transition-state theory on HSE06-D3(BJ)//r2SCAN+rVV10 run on β-Si₃N₄(0001) surface with 6.0 NH₂/nm² and 6.0 NH/nm², reaction N-H* + Ta(NtBu)(NMe2)3 → N-Ta(NtBu)(NMe2)2* + HNMe2 (first ligand exchange), 1.50 nm² supercell (remark: r2SCAN+rVV10 missed its lab check on barriers) finished: log10 surface reaction rate constant (s⁻¹, from the adsorbed state, 100 °C) = 3.7, log10 surface reaction rate constant (s⁻¹, from the adsorbed state, 200 °C) = 5.6, log10 surface reaction rate constant (s⁻¹, from the adsorbed state, 300 °C) = 6.8, log10 surface reaction rate constant (s⁻¹, from the adsorbed state, 400 °C) = 7.7
transition-state theory on RPBE//r2SCAN+rVV10 run on Ge(001)-(2×1):H surface, apart from the reacting sites, reaction SnH2* → Sn* + H2(g) (elimination from an adsorbed fragment; the group's H leaves with one of its own H atoms) bridging neighbouring atoms of two dimers in one row (Ge and Ge), 2.56 nm² surface cell (remark: not checked against measurements) finished: log₁₀ of the first-order rate constant for barrier crossing at 300 °C, in s⁻¹ = 1.0, log₁₀ of the first-order rate constant for barrier crossing at 400 °C, in s⁻¹ = 2.9, log₁₀ of the first-order rate constant for barrier crossing at 500 °C, in s⁻¹ = 4.3
transition-state theory on HSE06-D3(BJ)//r2SCAN+rVV10 run on clean adatom-covered Si(111)-(2×2) surface, reaction PH2C(CH3)3(g) → PHC(CH3)3* + H* (dissociative adsorption; PHC(CH3)3 goes to the Si rest atom and H to the Si adatom) at an adatom and the nearest rest atom (bare Si and bare Si), 1.54 nm² surface cell (remark: r2SCAN+rVV10 missed its lab check on barriers; the path was followed in a higher electronic state; the surface has already gained unpaired spins) finished: log10 k_ads→TS (k in s⁻¹) at 400 °C = 10.3, log10 k_ads→TS (k in s⁻¹) at 600 °C = 10.9, log10 k_ads→TS (k in s⁻¹) at 800 °C = 11.2, log10 k_ads→TS (k in s⁻¹) at 1000 °C = 11.5
transition-state theory on rev-vdW-DF2//r2SCAN+rVV10 run on α-cristobalite SiO₂(101) surface with a single-silanol density of 4.9 nm⁻², reaction O-Fe(C5H5)* + N2H4 → O-Fe(NHNH2)* + CpH (co-reactant's ligand exchange; following O-H* + FeCp2 → O-Fe(C5H5)* + CpH; the grafted Fe is bonded to one O and one OH of the surface), 1.63 nm² surface cell (remark: r2SCAN+rVV10 missed its lab check on barriers; a lower path may exist; the products lie above the transition state) finished: log10 k_ads→TS (k in s⁻¹) at 400 °C = 3.6
transition-state theory on RPBE//r2SCAN+rVV10 run on hydroxylated HfO₂(1̄11) of the monoclinic phase, with 2.3 terminal and 2.3 bridging OH groups per nm², reaction O-H* + AlHMe2 → O-AlMe2* + H2 (first ligand exchange), 1.31 nm² supercell (remark: r2SCAN+rVV10 missed its lab check on barriers) finished: log10 surface reaction rate constant (s⁻¹, from the adsorbed state, 100 °C) = 6.4, log10 surface reaction rate constant (s⁻¹, from the adsorbed state, 200 °C) = 8.0, log10 surface reaction rate constant (s⁻¹, from the adsorbed state, 300 °C) = 9.0, log10 surface reaction rate constant (s⁻¹, from the adsorbed state, 400 °C) = 9.7
transition-state theory on r2SCAN+rVV10 run on bare α-Al2O3(0001), reaction SiCl4 → SiCl3* + Cl* (dissociative adsorption), 1.37 nm² cell (remark: this method missed its lab check on barriers) finished: log10 surface reaction rate constant (s⁻¹, from the adsorbed state, 300 °C) = 5.8, log10 surface reaction rate constant (s⁻¹, from the adsorbed state, 400 °C) = 6.8